Computed values

a fit to the RPA's screening (on r2SCAN's bands) gives orthorhombic antiperovskite Ca<sub>3</sub>PN a screening parameter μ of 1.25 Å⁻¹.
a fit to the RPA's screening (on r2SCAN's bands) gives trigonal InHfSe<sub>3</sub> (P-3m1) a screening parameter μ of 1.22 Å⁻¹.
a fit to the RPA's screening (on r2SCAN's bands) predicts that tetragonal RbTlSe<sub>2</sub> (I4/mcm) has a screening parameter μ of 1.17 Å⁻¹.
a fit to the RPA's screening (on r2SCAN's bands) predicts that orthorhombic lithium tetrahydridoborate (Pmn2<sub>1</sub>) has a screening parameter μ of 1.22 Å⁻¹.
a fit to the RPA's screening (on r2SCAN's bands) predicts that hexagonal thallic chloride (P6<sub>3</sub>/m) has a screening parameter μ of 1.22 Å⁻¹.
a fit to the RPA's screening (on r2SCAN's bands) predicts that trigonal Zn<sub>3</sub>In<sub>2</sub>S<sub>6</sub> (P3m1) has a screening parameter μ of 1.24 Å⁻¹.
a fit to the RPA's screening (on r2SCAN's bands) gives TlLuSe2 (R-3m) a screening parameter μ of 1.23 Å⁻¹.
a fit to the RPA's screening (on r2SCAN's bands) predicts that hexagonal In<sub>2</sub>TeSe<sub>2</sub> (P6<sub>1</sub>) has a screening parameter μ of 1.14 Å⁻¹.
a fit to the RPA's screening (on r2SCAN's bands) predicts that orthorhombic Mg<sub>3</sub>TeS<sub>2</sub> (Cmc2<sub>1</sub>) has a screening parameter μ of 1.15 Å⁻¹.
a fit to the RPA's screening (on r2SCAN's bands) gives hexagonal KAgSe (P-6m2) a screening parameter μ of 1.17 Å⁻¹.
a fit to the RPA's screening (on r2SCAN's bands) gives orthorhombic InS (Pnnm) a screening parameter μ of 1.24 Å⁻¹.
a fit to the RPA's screening (on r2SCAN's bands) gives tetragonal Zn<sub>2</sub>SiS<sub>4</sub> (I-42m) a screening parameter μ of 1.27 Å⁻¹.
a fit to the RPA's screening (on r2SCAN's bands) predicts that orthorhombic InAl<sub>4</sub>P<sub>5</sub> (Pna2<sub>1</sub>) has a screening parameter μ of 1.20 Å⁻¹.
a fit to the RPA's screening (on r2SCAN's bands) gives Mg3Zn3N4 (I213) a screening parameter μ of 1.32 Å⁻¹.
a fit to the RPA's screening (on r2SCAN's bands) predicts that orthorhombic TlPbBrCl<sub>2</sub> (Cmcm) has a screening parameter μ of 1.17 Å⁻¹.
a fit to the RPA's screening (on r2SCAN's bands) gives KBaBiCl6 (P-31c) a screening parameter μ of 1.18 Å⁻¹.
a fit to the RPA's screening (on r2SCAN's bands) predicts that tetragonal barium diazide (I422) has a screening parameter μ of 1.31 Å⁻¹.
a fit to the RPA's screening (on r2SCAN's bands) gives triclinic lithium bisulfate (P1) a screening parameter μ of 1.37 Å⁻¹.
a fit to the RPA's screening (on r2SCAN's bands) gives monoclinic magnesium disulfate (P2<sub>1</sub>) a screening parameter μ of 1.39 Å⁻¹.
a fit to the RPA's screening (on r2SCAN's bands) gives trigonal GaAlGe<sub>2</sub>Te<sub>2</sub> (P-3m1) a screening parameter μ of 1.14 Å⁻¹.
a fit to the RPA's screening (on r2SCAN's bands) gives trigonal Na<sub>2</sub>TeI<sub>6</sub> (P-31m) a screening parameter μ of 1.10 Å⁻¹.
a fit to the RPA's screening (on r2SCAN's bands) predicts that tetragonal Ag<sub>2</sub>CdGeS<sub>4</sub> (I-42m) has a screening parameter μ of 1.25 Å⁻¹.
a fit to the RPA's screening (on r2SCAN's bands) gives cubic KAg<sub>3</sub>S<sub>2</sub> (Fd-3m) a screening parameter μ of 1.27 Å⁻¹.
a fit to the RPA's screening (on r2SCAN's bands) gives orthorhombic RaBaSiS<sub>4</sub> (Pnma) a screening parameter μ of 1.26 Å⁻¹.
a fit to the RPA's screening (on r2SCAN's bands) predicts that RbAlSiS4 (I-4) has a screening parameter μ of 1.20 Å⁻¹.
a fit to the RPA's screening (on r2SCAN's bands) gives monoclinic Cs<sub>2</sub>SiSe<sub>4</sub> (C2/m) a screening parameter μ of 1.16 Å⁻¹.
a fit to the RPA's screening (on r2SCAN's bands) gives orthorhombic CsRbLu<sub>2</sub>O<sub>4</sub> (Pnma) a screening parameter μ of 1.38 Å⁻¹.
a fit to the RPA's screening (on r2SCAN's bands) gives MgF2·4H2O (C2/m) a screening parameter μ of 1.38 Å⁻¹.
a fit to the RPA's screening (on r2SCAN's bands) gives trigonal Bi<sub>2</sub>SeS<sub>2</sub> (P-3m1) a screening parameter μ of 1.18 Å⁻¹.
a fit to the RPA's screening (on r2SCAN's bands) predicts that monoclinic lithium metaborate (Cc) has a screening parameter μ of 1.52 Å⁻¹.
a fit to the RPA's screening (on r2SCAN's bands) gives Rb2Be3(CN2)4 (C2) a screening parameter μ of 1.31 Å⁻¹.
a fit to the RPA's screening (on r2SCAN's bands) predicts that Cs4AgH3 (Pm-3m) has a screening parameter μ of 1.01 Å⁻¹.